Compound	System	Theory	Remark	Result
H-covered Ge(111) with one H adsorbed on each first-layer Ge atom	recoil ejection of H from the surface, kick along the outward normal to the H atom, which has 1 H-Ge bond to the surface and is outermost, 1.25 nm² cell at 0 K	RPBE on r2SCAN geometries	the same calculation in r2SCAN missed its lab check on differences between elements' cohesive energies	ΔE for removal of neutral H to infinity (all atoms frozen) 2.96 eV
hydroxylated monoclinic HfO2(001), with 7.6 bridging OH per nm², then modified (OH replaced by F: 5.7 per nm²)	recoil ejection of HfF from the surface, kick along the outward normal to the group HfF as a whole with ligands that it shared with its neighbours, which has 4 Hf-O, 1 Hf-F and 1 F-Hf bonds to the surface and whose Hf lies 1.16 Å below the highest atom, 1.06 nm² cell at 0 K	HSE06 on r2SCAN geometries	not checked against measurements	energy cost of removing a neutral HfF group with both fragment and surface held rigid 20.48 eV
H-terminated Si(110) (one H per surface Si) after addition of 4.8 HF per nm²	recoil ejection of H from the surface, kick along the outward normal to the H atom, which has 1 H-Si bond to the surface and lies 0.05 Å below the highest atom, 1.25 nm² cell at 0 K	r²SCAN	this method missed its lab check on differences between elements' cohesive energies	ΔE for removal of neutral H to infinity (all atoms frozen) 3.82 eV
rearranged form of amorphous Al2O3 with F, then modified (O replaced by 2 F: 0.9 per nm²)	recoil ejection of AlF2 from the surface, kick along the outward normal to the group AlF2 as a whole, which has 2 Al-O bonds to the surface and whose Al lies 1.32 Å below the highest atom, 1.11 nm² cell at 0 K	HSE06 on r2SCAN geometries	not checked against measurements; a learned potential made the glass	energy cost of removing a neutral AlF₂ group with both fragment and surface held rigid 7.78 eV
clean Mo(100) surface after addition of 7.6 Cl/nm²	recoil ejection of Cl from the surface, kick along the outward normal to the Cl atom, which has 2 Cl-Mo bonds to the surface and is outermost, 0.79 nm² cell at 0 K	RPBE on r2SCAN geometries	the same calculation in r2SCAN missed its lab check on differences between elements' cohesive energies	ΔE for removal of neutral Cl to infinity (all atoms frozen) 3.82 eV
clean Al(111) surface after addition of 14.5 O/nm²	recoil ejection of O from the surface, kick along the outward normal to the O atom, which has 3 O-Al bonds to the surface and is outermost, 0.83 nm² cell at 0 K	RPBE on r2SCAN geometries	the same calculation in r2SCAN missed its lab check on differences between elements' cohesive energies	ΔE for removal of neutral O to infinity (all atoms frozen) 7.90 eV